r2SCAN+rVV10 with HSE06 band edges gives Al on Zn's site in CdZn4Te4S [Imm2] (site 4d at 0 0.41 0.05, in the growth that favours it most) a formation energy (EF = Eg/2) of 0.48 eV.

DFT-r2SCAN gives a (100)-oriented surface of ordered inverse spinel zinc orthotitanate (terminated by a half layer of Zn, with 2 O beneath) a surface energy σ of 1.32 J/m^2.

DFT-HSE06 predicts that a H_i center in Lu2Ti4O11 [No. 15] (remark: further charges may be stable) has a (0/+1) CTL above the VBM of 4.01 eV and a (0/+1) CTL below the CBM of 0.80 eV.

DFT-r2SCAN predicts that a (11-1)-oriented surface of MgB2S4O16 [No. 15] (O-terminated, with O, O, S and MgO beneath) has a surface energy σ of 0.49 J/m^2.

r2SCAN+rVV10 gives Tl3ScS3 [P21/m] a minimum Sc–S interatomic distance of 2.58 Å and a minimum Tl–S interatomic distance of 2.87 Å.

DFT-HSE06 predicts that a (1-11)-oriented surface of HZO [No. 2] (O-terminated, with O and O beneath, from the bulk band edges) has an ionization potential of 7.86 eV.

DFT-r2SCAN gives a randomly mixed alloy of SrCu0.5Ag0.5As [No. 194] a ⟨dNN(Ag–As)⟩ of 2.61 Å and a ⟨dNN(Cu–As)⟩ of 2.46 Å.

r2SCAN+rVV10 predicts that gamma-InSe [R3m] has a minimum In–Se interatomic distance of 2.64 Å.

r2SCAN with HSE06 band edges predicts that Li on Sr's site in Sr4Bi2O9 [P21/c] (site 4e at 0.16 0.0 0.67, in equilibrium with the phases into which the crystal would decompose) has a formation energy in the +2 charge state with the Fermi level at the valence band maximum of -0.79 eV and a formation energy in the -1 charge state with the Fermi level at the valence band maximum of 3.00 eV.

r2SCAN+rVV10 predicts that a (001)-oriented surface of InAlBi2 [No. 122] (terminated by 2 Bi, with InAl beneath and, on the other side, InAl-terminated, with 2 Bi beneath) has an average surface energy of 0.70 J/m^2 and a mean direction-averaged surface stress (tensile positive) of 0.5 N/m.

DFT-r2SCAN predicts that a (102)-oriented surface of Bi2Cu2O2TeSe [No. 99] (O-terminated, with Cu and Te beneath) has a work function φ of 3.97 eV.

DFT-r2SCAN predicts that a (101)-oriented surface of D022 tantalum trialuminide (Al-terminated, with Al and Ta beneath) has a work function φ of 3.78 eV. Experimentally, TaAl3 (phase not stated) has a work function of 3 eV (1500 K, approximate).